According to rVV10, Sb2STe2 (R-3m, #166) has a lowest zone-centre optic mode frequency (negative when imaginary) of 40.49 cm-1.
According to HSE06, the (110) surface plane of Zn4Ag3Rh (P4/mmm, #123) (6.5 Å film) (remark: doubtful: it includes the strain energy of another functional's geometry) has a surface energy of 1.1 J m-2.
At the PET-OMAD-S (machine-learned potential) level, tin substituting for arsenic in Ba2As (I4/mmm, #139) (1 in 10) shows a substitution energy E_sub of 1.1 eV.
At the r2SCAN level, neutral fluorine in an interstitial position in BiLi2SbTe4 (P2/m, #10) (32-atom cell) shows a maximum host-atom displacement of 0.433 Å.
At the HSE06 level, bromine substituting for tellurium in Cu2AuGeTe4 (I-42m, #121) (1 in 16) shows a mean density of states in a window of roughly ±0.4 eV centred on E_F of 0.328 states/eV per atom.
According to LDA, a (0001) film of Rh2Ni3 (about 10 Å thick ({111} on the underlying cubic axes), with Cu for the outermost Ni) has a vacuum work function of 5.3 eV.
According to HISS+SOC, the (010) surface plane of ordered Ga0.6Al0.4P0.2As0.8 (Cm, #8) (8.0 Å film) has an electron affinity χ of 3.9 eV.
According to r2SCAN+rVV10, a neutral thallium interstitial in MnTl2NaCl6 (I4/m, #87) (30-atom cell) has a total spin moment per cell of 13 μB and a highest spin moment of any atom of 4.419 μB.
At the r2SCAN level, selenium substituting for sulfur (site 1 of 3) in 6H-ZnS (1 in 24) shows a lattice constant a of 3.818 Å, a length of lattice vector c of 18.73 Å, a ⟨d_NN⟩ (dopant site, 4-fold coordination) of 2.418 Å and a per-atom volume change ΔV/V_0 of 0.641 %.
According to BEEF-vdW, the (100) surface plane of GaCu7Si2 (I4/mmm, #139) (5.9 Å film) has a vacuum work function of 4.7 eV.
According to rVV10, an isolated sheet of HBiSe2O6 (Cc, #9) (3 layers) has an energy of cleavage of 0.5 J m-2.
At the LDA (VWN) level, the (010) surface plane of NiIrGe2 (Pmc2_1, #26) (11.9 Å film) shows a mean density of states in a window of roughly ±0.2 eV centred on E_F of 0.357 states/eV per atom.
At the r2SCAN+SOC level, lead substituting for vanadium (site 2 of 2) in V3Nb2Ta2C7 (R-3m, #166) (16.7% Pb) shows a mean density of states in a window of roughly ±0.4 eV centred on E_F of 0.412 states/eV per atom.
At the rev-vdW-DF2 level, a sheet of HfCrS2Te2 (P2/m) (2 layers) shows a mean density of states in a window of roughly ±0.2 eV centred on E_F of 0.400 states/eV per atom, a spin polarisation near the Fermi level of 53.43 % and a highest spin moment of any atom of 2.579 μB.
According to SOGGA, ordered Bi3Sb2Se0.5S0.5 (C2/m, #12) (remark: doubtful: the cell and its end members may not have kept one structure) has an alloy formation enthalpy from the Immm parent compounds Bi3Sb2Se and Bi3Sb2S of 0.515 meV per atom.
At the r2SCAN level, Ni15MnMg8 (R-3m, #166) shows a lattice constant a of 9.613 Å and a length of lattice vector c of 11.68 Å.